* WGeSi in Cmcm, (010) surface, 4.0 Å film: PW91 average DOS within approximately ±0.2 eV of the Fermi level 0.402 states/eV per atom